Ta7Nb9 [Pm-3m] by DFT (r2SCAN) → ε_2^inter(3 eV) 19, ε_2^inter(5 eV) 23
VRh4Zn2Ge [P4/mmm] by DFT (r2SCAN) → electronic DOS at the Fermi energy 0.28 per eV per atom
Ba3Ga2Al4 [C2/m] by DFT (r2SCAN) → Al 3p PDOS per atom integrated over occupied states 2.5, DOS-weighted average of E − E_F over occupied Al 3p states -2.17 eV
Zr3Ru2IrGa3 [P-62m] by DFT (r2SCAN) → Ga 4s PDOS per atom integrated over occupied states 1.1, DOS-weighted average of E − E_F over occupied Ga 4s states -6.95 eV, Ga 4p PDOS per atom integrated over occupied states 2.2, DOS-weighted average of E − E_F over occupied Ga 4p states -3.03 eV
Hf2InSb3 [P-4m2], 121Sb Mössbauer spectrum by DFT (r2SCAN) → mean isomer shift δ with respect to InSb 0.65 mm/s
TlAgSrF6 [P4_2nm] by DFT (r2SCAN) → electronic band gap at the r2SCAN level without SOC 1.40 eV
CaY2MoO6 [P1] by hybrid DFT (HSE06) → max abs(m) in Mo atomic spheres 1.09 Bohr magnetons
Rh2ZnSi [P4/mmm] by DFT (r2SCAN) (remark: metallic, and in good metals electrons carry most of the heat) → B/G 2.64, longitudinal sound velocity v_L 5.73 km/s, transverse speed of sound 2.87 km/s, average elastic wave velocity v_m 3.22 km/s, Debye characteristic temperature 408 K, κ_ph,min 1.2 W/m·K
LuPO4 [I41/a] by DFT (r2SCAN) → electron mass m* in the basal (ab) plane 1.4 m0, electron m* (∥ c) 4.3 m0
Y5MgRh6 [Immm] by DFT (r2SCAN) → average volume of yttrium atoms by Bader partitioning 14.2 Å³, average volume of magnesium atoms by Bader partitioning 6.1 Å³, average volume of rhodium atoms by Bader partitioning 25.4 Å³
TaPt3Zn2 [P4/mmm] by DFT (r2SCAN) → energy width ΔE of the hyperbolic window 0.00 eV, average interband ε₂ between 800 and 2500 nm 33
Pd5Bi2Se2 [C2/m] by hybrid DFT (HSE06) → calculated band gap E_g 0.00 eV
Na6ZnS4 [P6_3mc] by DFT (r2SCAN) → average Na Bader charge 0.84 e, average Zn Bader charge 0.86 e, average S Bader charge -1.48 e
Zr3TiAu4 [P4mm] by DFT (r2SCAN) → ε_2^inter(0.5 eV) 8.8, ε_2^inter(0.75 eV) 19, ε_2^inter(1 eV) 32, ε_2^inter(1.25 eV) 30, ε_2^inter(1.5 eV) 24, ε_2^inter(2 eV) 25
Ba2V2O7 (barium divanadate) [P-1] by DFT (r2SCAN) → electron DOS mass m_de 12 m0, effective density of states for electrons at T = 300 K 1e+21 per cm³, energy distance from the lowest conduction band to the next 0.00 eV, m_h* 20 m0, valence band DOS mass 13 m0, N_v at 300 K 1.1e+21 per cm³
V6O11F [Pm] by hybrid DFT (HSE06) → calculated band gap E_g 1.06 eV
La2PdPt3Al4 [P-4m2] by DFT (r2SCAN) (remark: elastically unstable) → mass per unit volume 9.16 g/cm³
CsBa2(N3)5 [Pnma] by DFT (r2SCAN) → E above hull 43 meV per atom, cohesive energy 4.49 eV atom⁻¹, mass per unit volume 3.25 g/cm³
Bi12NbO20 [I23] by DFT (r2SCAN) → 11 component of the elastic stiffness tensor in Voigt notation 108 GPa, 12 component of the elastic stiffness tensor in Voigt notation 27.1 GPa, 44 component of the elastic stiffness tensor in Voigt notation 24.3 GPa
La2Rh4AuGe3 [P-4m2] by DFT (r2SCAN) → ε_2^inter(3 eV) 13, ε_2^inter(5 eV) 7.9
HoRhIn [P-62m] by DFT (r2SCAN) → plasma energy 3.40 eV, root-mean-square Fermi velocity 4.04 ×10⁵ m/s, product of resistivity and mean free path 18.5 ×10⁻¹⁶ Ω m², minimum plasma energy ħω_p 2.91 eV, maximum plasma frequency 4.22 eV, resistivity × MFP along the best axis 12.2 ×10⁻¹⁶ Ω m²
MnNi2Cu [P4/mmm] by DFT (r2SCAN) → manganese electric field gradient (V_zz) 0.80 ×10²¹ V/m², (V_xx − V_yy)/V_zz at the Mn site 0.00, magnitude of C_Q(Mn) 6.36 MHz, highest ν_NQR(Mn) 1.91 MHz, nickel electric field gradient (V_zz) -1.22 ×10²¹ V/m², (V_xx − V_yy)/V_zz at the Ni site 0.00
La6FeIn2 [I4/mmm] by DFT (r2SCAN) → average interband ε₂ between 800 and 2500 nm 37
SiO2 (silicon(IV) oxide) [Ibam] by DFT (r2SCAN) → Si 3p PDOS per atom integrated over occupied states 0.9, barycentre of the filled part of the Si 3p band referenced to the valence band edge E_v -4.63 eV, O 2p PDOS per atom integrated over occupied states 5.2, barycentre of the filled part of the O 2p band referenced to the valence band edge E_v -2.76 eV
TiNbSbO6 [P-1] by DFT (r2SCAN) → electronic band gap at the r2SCAN level without SOC 2.59 eV
Ta3CoB7 [Cmcm] by DFT (r2SCAN) → average Ta Bader charge 1.57 e, average Co Bader charge 0.20 e, average B Bader charge -0.70 e
Rh4Ge3P [Pm] by DFT (r2SCAN) → ε_2^inter(3 eV) 16, ε_2^inter(5 eV) 12
Ti2IrPd5 [Pbam] by DFT (r2SCAN) → calculated band gap E_g 0.00 eV
CeAgCl5 [C2/c] by r2SCAN+rVV10 shifted to the HSE06 gap → calculated absorption onset energy minus bandgap 0.11 eV, absorption threshold for vertical transitions at α = 10 μm⁻¹ 2.39 eV, direct-transition absorption coefficient α(589 nm) 0.00 per μm, ideal solar conversion efficiency of a 0.5 micron thick PV cell without phonon-assisted absorption 17.4 %
rock-salt zirconium monophosphide by DFT (r2SCAN) → L* 66, CIELAB a* 2, CIELAB b* -6, C* 6
TaNb4Rh5 [P4/mmm] by DFT (r2SCAN) → B_0 240 GPa
GdThPd2 [Amm2] by DFT (r2SCAN) → ε_2^inter(0.5 eV) 71, ε_2^inter(0.75 eV) 46, ε_2^inter(1 eV) 26, ε_2^inter(1.25 eV) 20, ε_2^inter(1.5 eV) 17, ε_2^inter(2 eV) 15